{"formula": "ordered In0.25Ga0.25Al0.5N", "sg": "Cm", "case": "(010)-oriented surface, 4.8 Å thick layer", "xc": "PBE+D3(BJ)", "ionization energy [eV]": 5.3}